Formula	Space group	Theory	Result
In₂Co₃Nb	P4/mmm	r²SCAN with spin–orbit coupling	magnetocrystalline anisotropy constant 0.16 MJ/m³; anisotropy energy E_ani 0.030 meV per magnetic atom
VGaF₄	C2/c	r²SCAN with spin–orbit coupling	magnetocrystalline anisotropy constant 0.099 MJ/m³; anisotropy energy E_ani 0.051 meV per magnetic atom; magnetic anisotropy field HK 0.88 T; magnetic hardness parameter κ 1.25; theoretical maximum energy product 16 kJ/m³
Hf3Ti3In2	Pmmm	r²SCAN with spin–orbit coupling	magnetocrystalline anisotropy constant 0.66 MJ/m³; anisotropy energy E_ani 0.22 meV per magnetic atom; spin magnetization 0.05 T
Ni₅V₃	Cmmm	r²SCAN with spin–orbit coupling	magnetocrystalline anisotropy constant 0.0038 MJ/m³; anisotropy energy E_ani 0.0011 meV per magnetic atom
Ir₂Fe	I4/mmm	r²SCAN with spin–orbit coupling	magnetocrystalline anisotropy constant 4.71 MJ/m³; anisotropy energy E_ani 1.2 meV per magnetic atom
MnAgTe₂	P2₁/m	r²SCAN with spin–orbit coupling	magnetocrystalline anisotropy constant 2.29 MJ/m³; anisotropy energy E_ani 1.5 meV per magnetic atom; magnetic anisotropy field HK 13 T; magnetic hardness parameter κ 3.78; theoretical maximum energy product 40 kJ/m³
Ir₂Rh₅Fe	I4/mmm	r²SCAN with spin–orbit coupling	magnetocrystalline anisotropy constant 0.44 MJ/m³; anisotropy energy E_ani 0.30 meV per magnetic atom
La2Ni9Sb	Cmmm	r²SCAN with spin–orbit coupling	magnetocrystalline anisotropy constant 0.19 MJ/m³; anisotropy energy E_ani 0.069 meV per magnetic atom
TiV2Ni	P4mm	r²SCAN with spin–orbit coupling	magnetocrystalline anisotropy constant -0.015 MJ/m³; anisotropy energy E_ani -0.0051 meV per magnetic atom
AgCoCa₂N	P4/mmm	r²SCAN with spin–orbit coupling	magnetocrystalline anisotropy constant -0.35 MJ/m³; anisotropy energy E_ani -0.20 meV per magnetic atom
Pt₂NiCo	Cmmm	r²SCAN with spin–orbit coupling	magnetocrystalline anisotropy constant 2.51 MJ/m³; anisotropy energy E_ani 0.42 meV per magnetic atom; magnetic anisotropy field HK 7.6 T; magnetic hardness parameter κ 2.14; theoretical maximum energy product 137 kJ/m³
NiFe₅	P4/mmm	r²SCAN with spin–orbit coupling	magnetocrystalline anisotropy constant 0.14 MJ/m³; anisotropy energy E_ani 0.010 meV per magnetic atom; magnetic anisotropy field HK 0.14 T; magnetic hardness parameter κ 0.17; theoretical maximum energy product 261 kJ/m³